compound & space group & case & functional & remark & result \\
\hline
WPt6Ag & P4/mmm & neutral W vacancy, 32-atom cell & r²SCAN & - & DOS within ~0.4 eV of E_F 0.776 states/eV per atom \\
tetragonal YGeS & I4/mmm & bismuth substituting for germanium, sublattice concentration 1/10 & DFT-LDA & - & DOS within ~0.4 eV of E_F 0.358 states/eV per atom \\
monoclinic Hf7TaC6N2 & Cm & neutral hafnium monovacancy (site 7 of 7), supercell size: 48 atoms & r²SCAN & - & DOS within ~0.4 eV of E_F 0.159 states/eV per atom \\
tetragonal ScPd14Zn & P4/mmm & - & HSE & - & DOS within ~0.4 eV of E_F 0.723 states/eV per atom \\
trigonal TaNiGa & P31m & - & HSE & - & DOS within ~0.4 eV of E_F 0.318 states/eV per atom \\
monoclinic Sr2PdGe2 & C2/m & neutral germanium monovacancy (3-fold site), supercell size: 30 atoms & r2SCAN+D3(BJ)-ATM & - & DOS within ~0.4 eV of E_F 0.514 states/eV per atom \\
triclinic Co4Cu3PtNi6 & P1 & - & GGA-PBEsol & - & DOS within ~0.4 eV of E_F 1.152 states/eV per atom; spin polarisation of the electronic states near the Fermi level -62.06 %; highest spin moment of any atom 1.728 μB; alloy formation enthalpy from the C2/m parent compounds Co2Pt2Ni3 and Co2Cu2Ni3 -0.477 meV/atom \\
orthorhombic Hf3AlN & Cmcm & magnesium substituting for hafnium (15-fold site), sublattice concentration 1/18 & GGA-PBEsol & - & DOS within ~0.4 eV of E_F 0.515 states/eV per atom \\
tetragonal Ag8As & I4/mmm & - & HISS & - & DOS within ~0.4 eV of E_F 0.234 states/eV per atom \\
trigonal In3Ga3N4As2 & P3m1 & neutral antisite arsenic on the gallium sublattice (site 2 of 3), supercell size: 36 atoms & r²SCAN & - & DOS within ~0.4 eV of E_F 0.135 states/eV per atom \\
Pd5InGe & P4/mmm & - & r2SCAN+SOC & - & DOS within ~0.4 eV of E_F 0.357 states/eV per atom \\
rhombohedral ordered W0.625Mo0.375 & R32 & - & r2SCAN+SOC & - & DOS within ~0.4 eV of E_F 0.451 states/eV per atom \\
L12 TiPt3 & Pm-3m & yttrium substituting for titanium, sublattice concentration 1/8 & r²SCAN & - & DOS within ~0.4 eV of E_F 0.464 states/eV per atom \\
AuNi5Te8 & I-4m2 & Pt substituting for Ni (4-fold site), 1 in 10 & r²SCAN & - & DOS within ~0.4 eV of E_F 0.566 states/eV per atom \\
tetragonal La2Rh3ZnP4 & P-4m2 & lithium substituting for zinc, sublattice concentration 1/4 & r2SCAN+SOC & - & DOS within ~0.4 eV of E_F 0.375 states/eV per atom \\
monoclinic La4Te2SeS & P2/m & iodine substituting for selenium, sublattice concentration 1/4 & HISS & doubtful: the average over energy may be far from the value at the Fermi level itself, and can even change the other way & DOS within ~0.4 eV of E_F 0.393 states/eV per atom \\
hexagonal Hf6PtIn2 & P-62m & neutral antisite hafnium on the indium sublattice, supercell size: 27 atoms & r²SCAN & - & DOS within ~0.4 eV of E_F 0.804 states/eV per atom \\
trigonal TiV2MoN4 & P3m1 & neutral molybdenum monovacancy, supercell size: 32 atoms & r²SCAN & - & DOS within ~0.4 eV of E_F 0.471 states/eV per atom \\
monoclinic Ag2GaAl6 & C2/m & - & HSE & - & DOS within ~0.4 eV of E_F 0.353 states/eV per atom \\
Sc6Ru5Co & Immm & neutral Sc vacancy (next to 2 Co and 6 Ru), 24-atom cell & GGA-PBEsol & - & DOS within ~0.4 eV of E_F 1.041 states/eV per atom \\
monoclinic TiMnS4 & C2/m & - & r2SCAN+rVV10 & - & DOS within ~0.4 eV of E_F 0.170 states/eV per atom; spin polarisation of the electronic states near the Fermi level 36.74 %; highest spin moment of any atom 3.049 μB \\
hexagonal Nb4AuZnC2 & P-6m2 & neutral carbon interstitial, supercell size: 32 atoms & r2SCAN+rVV10+SOC & - & DOS within ~0.4 eV of E_F 0.408 states/eV per atom \\
orthorhombic Hf2TaTiV4Ge4 & Amm2 & - & BEEF-vdW & doubtful: the average over energy may be far from the value at the Fermi level itself, and can even change the other way & DOS within ~0.4 eV of E_F 0.498 states/eV per atom \\
hexagonal trivanadium tetrasulfide (V3S4) & P63/m & titanium substituting for vanadium, sublattice concentration 1/12 & DFT-LDA & - & DOS within ~0.4 eV of E_F 0.590 states/eV per atom \\
Pt2PdAl & P4/mbm & neutral Pt-on-Pd antisite, 32-atom cell & MVS & - & DOS within ~0.4 eV of E_F 0.557 states/eV per atom \\
triclinic V3S5 & P1 & neutral sulfur monovacancy (site 1 of 10), supercell size: 32 atoms & DFT-LDA & - & DOS within ~0.4 eV of E_F 0.624 states/eV per atom; spin polarisation of the electronic states near the Fermi level 16.32 %; net spin magnetisation per cell 4.616 μB; highest spin moment of any atom 2.215 μB \\
tetragonal SrCaMg8Ge6 & I4/mmm & - & revTPSS & - & DOS within ~0.4 eV of E_F 0.204 states/eV per atom \\
orthorhombic CoCuIn & Cmcm & - & GGA-PBEsol & - & DOS within ~0.4 eV of E_F 0.766 states/eV per atom; highest spin moment of any atom 1.277 μB \\
rhombohedral La2Rh3Al & R-3m & neutral antisite lanthanum on the aluminum sublattice, supercell size: 24 atoms & HSEsol & - & DOS within ~0.4 eV of E_F 0.390 states/eV per atom \\
tetragonal TiVPt6 & P4/mmm & iron substituting for vanadium, sublattice concentration 1/4 & GGA-PBEsol & - & DOS within ~0.4 eV of E_F 0.899 states/eV per atom; spin polarisation of the electronic states near the Fermi level 22.61 %; net spin magnetisation per cell 7.881 μB; highest spin moment of any atom 3.334 μB \\
RuAl12 & Im-3 & - & HSE & - & DOS within ~0.4 eV of E_F 0.222 states/eV per atom \\
Ti4Fe2Ir4Pd2ZnGa3 & Fmm2 & - & GGA-PBEsol & - & DOS within ~0.4 eV of E_F 0.395 states/eV per atom; spin polarisation of the electronic states near the Fermi level 2.75 %; highest spin moment of any atom 0.627 μB; alloy formation enthalpy from the P-4m2 parent compounds Ti2FeIr2PdZn2 and Ti2FeIr2PdGa2 -1.887 meV/atom \\